Simulation summary

r²SCAN+rVV10 run on hydroxylated α-cristobalite SiO₂(101) with 4.9 single silanols per nm², reaction O-ZnMe* + H → O-Zn* + CH4 (ligand's removal by a hydrogen atom; following O-H* + ZnMe2 → O-ZnMe* + CH4; the grafted Zn is bonded to one O of the surface), surface supercell of 1.63 nm² finished: q_B(reacting Zn, TS) = 0.92 e, q_B(reacting C, TS) = -0.34 e, q_B(reacting H, TS) = -0.07 e